Computed values

1T'-TaTe2 by rVV10 → DOS near E_F (about ±0.4 eV) 0.435 states/eV per atom
Hf3Cu2Zn3 [P-62m, no. 189] by HISS → DOS near E_F (about ±0.4 eV) 0.583 states/eV per atom
LiFePb2O6 [R3, no. 146], neutral O vacancy (next to 1 Fe and 1 Li), supercell of 40 atoms by HSE06 → DOS near E_F (about ±0.4 eV) 0.030 states/eV per atom, electron spin polarization in an energy window around E_F -35.55 %, net magnetic moment of the simulation cell (spin only) 8 Bohr magnetons, maximum spin magnetic moment on a single atom 3.109 Bohr magnetons
Ir2PtCuAl8 [P422, no. 89], neutral Ir vacancy (next to 8 Al and 2 Cu), supercell of 24 atoms by SCAN → DOS near E_F (about ±0.4 eV) 0.388 states/eV per atom
La8RuIrPt2 [P2/m, no. 10], neutral native Ru interstitial, supercell of 24 atoms by PBEsol → DOS near E_F (about ±0.4 eV) 0.889 states/eV per atom
Sn5Ge7 [P3, no. 143], substitutional Al impurity at the Sn site (next to 1 Ge and 3 Sn), 1/15 substitution by revTPSS → DOS near E_F (about ±0.4 eV) 0.136 states/eV per atom
CuNi5Te8 [I-4m2, no. 119], neutral Ni vacancy (4-fold site), supercell of 28 atoms by HSE06 → DOS near E_F (about ±0.4 eV) 0.473 states/eV per atom
NbPt6Sn [P4/mmm, no. 123], neutral Pt-on-Sn antisite defect, supercell of 32 atoms by HSEsol → DOS near E_F (about ±0.4 eV) 0.327 states/eV per atom
Hf3P [Cmcm, no. 63], neutral P vacancy, supercell of 24 atoms by HSE06 → DOS near E_F (about ±0.4 eV) 0.471 states/eV per atom
Y9In3O2 [P-3m1], Pb substituting for In (site 1 of 2), 1 in 6 by MS1 → DOS near E_F (about ±0.4 eV) 0.809 states/eV per atom
CaSc2Pt3 [P4/mmm, no. 123], substitutional Cd impurity at the Ca site, 1/4 substitution by SCAN+rVV10 → DOS near E_F (about ±0.4 eV) 0.446 states/eV per atom
Sc3Ni2Ga [P4/mmm, no. 123], substitutional Cu impurity at the Ni site, 1/8 substitution by HISS → DOS near E_F (about ±0.4 eV) 0.426 states/eV per atom